{"formula": "amorphous SiO2 with 4.1 OH per nm²", "case": "reaction O-H* + HfCpCl3 → O-Hf(C5H5)Cl2* + HCl (HfCpCl3 = trichloro(cyclopentadienyl)hafnium) at a full inhibitor layer of acetic acid (bound by AcOH + OH* → C2H3O2* + H2O; 3.4 per nm²), 1.45 nm² cell", "xc": "rev-vdW-DF2//r2SCAN+rVV10", "remark": "not checked against measurements; one patch of a glass that a learned potential made; the separated products may be too high; the slab has a lower form", "reaction energy (from the separated reactants to the separated products) [eV]": 0.43}
{"formula": "the reaction Mo(EtCp)2* + O* → Mo(cyclo[C(CHCH3)CHCHCHCH])(EtCp)* + OH* on Mo(110)", "xc": "rev-vdW-DF2", "remark": "this method puts whole depositions too far uphill", "reaction energy (each species adsorbed separately) [eV]": 0.55}
{"formula": "the reaction Ru(Me-amd)* + H* → Ru* + HMe-amd* on Ru(10-15)", "case": "HMe-amd: N,N'-dimethylacetamidine, Me-amd: N,N'-dimethylacetamidinate", "xc": "r2SCAN+rVV10//rev-vdW-DF2", "remark": "this method puts whole depositions too far uphill", "reaction energy (each species adsorbed separately) [eV]": 0.32}